Computed values

- WMo3S4Se4 [Pmm2], neutral Se-on-Mo antisite (site 1 of 3), 24-atom cell, from the pure elements: rVV10 defect formation enthalpy ΔH$_f$ 5.5 eV
- ZnFe$_4$Ti [F$\bar{4}$3m], neutral Fe vacancy, relative to the pure elements, supercell of 24 atoms: r2SCAN+rVV10 (remark: doubtful) defect formation enthalpy ΔH$_f$ 1.4 eV
- Ga$_2$O$_3$ [P6$_3$/mmc], neutral Ar at an interstitial site, O-rich case, periodic cell with 40 atoms: r2SCAN defect formation enthalpy ΔH$_f$ 9.0 eV
- MoO3 [P1], neutral O vacancy (site 9 of 12), 32-atom cell, Mo-rich: PET-OMAD-S (machine-learned potential) defect formation enthalpy ΔH$_f$ 0.5 eV
- Mg2MnNi3 [P63/mmc], neutral Mn vacancy, 36-atom cell, from the pure elements: HSE06 (remark: doubtful: it includes the strain energy of another functional's geometry) defect formation enthalpy ΔH$_f$ 1.6 eV
- MoTi$_2$HfN$_4$ [P$\bar{3}$m1], neutral N vacancy (next to 3 Mo and 3 Ti), relative to the pure elements, supercell of 32 atoms: r2SCAN defect formation enthalpy ΔH$_f$ 3.3 eV
- SrCu2Se2 [P-3m1], neutral Cu vacancy, 45-atom cell, from the pure elements: HSE06 (remark: doubtful: it includes the strain energy of another functional's geometry) defect formation enthalpy ΔH$_f$ 0.9 eV
- Bi$_2$Au$_3$Na$_2$Rb [R$\bar{3}$m], neutral Rb vacancy, relative to the pure elements, supercell of 32 atoms: PBEsol+D3 defect formation enthalpy ΔH$_f$ 2.2 eV
- BaSO4 [Pnma], neutral O vacancy (site 2 of 3), 48-atom cell, from the pure elements: optB88-vdW (remark: doubtful: it includes the strain energy of another functional's geometry) defect formation enthalpy ΔH$_f$ 2.6 eV
- VCr4Al [F-43m], neutral V-on-Cr antisite, 24-atom cell, from the pure elements: PBEsol defect formation enthalpy ΔH$_f$ 0.1 eV
- ZnNi$_{14}$Ta [P4/mmm], neutral O at an interstitial site, relative to the pure elements, supercell of 32 atoms: PBEsol defect formation enthalpy ΔH$_f$ 0.0 eV
- CdHg3ZnS5 [Cm], neutral S vacancy (site 3 of 5), 30-atom cell, from the pure elements: r2SCAN defect formation enthalpy ΔH$_f$ 1.4 eV
- Al$_2$Cu$_9$Sc [C2/m], neutral Cu vacancy (7-fold site), relative to the pure elements, supercell of 36 atoms: BEEF-vdW (remark: doubtful: it includes the strain energy of another functional's geometry) defect formation enthalpy ΔH$_f$ -0.7 eV
- Hf$_3$C$_2$Sb [P6$_3$/mmc], neutral Sb on the Hf site (3-fold site), relative to the pure elements, supercell of 48 atoms: PBEsol defect formation enthalpy ΔH$_f$ 4.8 eV
- ordered AlP$_{0.25}$Sb$_{0.75}$ [R3m], neutral Sb vacancy (site 1 of 3), relative to the pure elements, supercell of 32 atoms: LAK (remark: doubtful: it includes the strain energy of another functional's geometry) defect formation enthalpy ΔH$_f$ 3.7 eV
- Cd$_2$MgS$_3$ [Cm], neutral Mg vacancy (site 2 of 2), relative to the pure elements, supercell of 36 atoms: r2SCAN defect formation enthalpy ΔH$_f$ 6.5 eV